| formula | symmetry | system | method | remark | result |
|---|---|---|---|---|---|
| ScGeBiS4 | - | 2D form | DFT (LDA) | - | reciprocal of the direction-averaged inverse hole effective mass 0.466 m_e |
| Ga2Sc5N7 | C2/m, no. 12 | - | DFT-PBEsol | - | reciprocal of the direction-averaged inverse hole effective mass 0.434 m_e |
| In2TeSe | - | sheet | DFT-PBEsol | - | reciprocal of the direction-averaged inverse hole effective mass 0.212 m_e; mean 2D Young's modulus 46.69 N/m |
| NbGaO4 | Pmc2_1, no. 26 | [100]–[010] shear strain: +1.5% | DFT-PBEsol | - | reciprocal of the direction-averaged inverse hole effective mass 3.734 m_e; energy difference ΔE with respect to the unstrained lattice 0.360 meV per atom; tangential stress 0.522 GPa |
| ZrHfS2Se2 | P3m1, no. 156 | - | PBE+D3(BJ) | - | reciprocal of the direction-averaged inverse hole effective mass 0.334 m_e |
| α-NaS | - | -2% (0001) biaxial strain | DFT-PBE | - | reciprocal of the direction-averaged inverse hole effective mass 1.043 m_e; energy difference ΔE with respect to the unstrained lattice 4.521 meV per atom; mean in-plane stress (negative in compression) -1.403 GPa |
| ferroelectric LiNbO3 | R3c | at 1.5 GPa | DFT-PBEsol | doubtful | reciprocal of the direction-averaged inverse hole effective mass 1.814 m_e |
| PbCu4P10 | R3m, no. 160 | - | DFT-r2SCAN | - | reciprocal of the direction-averaged inverse hole effective mass 0.391 m_e |
| AlCuSSe | Cc, no. 9 | - | DFT-r2SCAN | - | reciprocal of the direction-averaged inverse hole effective mass 0.598 m_e |
| SnHfPb2O6 | P4/mmm, no. 123 | constrained to the Pb2TiSnO6 lattice | r²SCAN+rVV10 | - | reciprocal of the direction-averaged inverse hole effective mass 0.491 m_e |
| GaAgCs2Cl6 | P-3m1, no. 164 | uniaxial strain ∥ [0001]: +0.8% | DFT-PBE | doubtful | reciprocal of the direction-averaged inverse hole effective mass 4.707 m_e |
| GaInN2 | Cm, no. 8 | uniaxial strain ∥ [001]: -4.5% | r²SCAN+D3(BJ) | - | reciprocal of the direction-averaged inverse hole effective mass 0.266 m_e |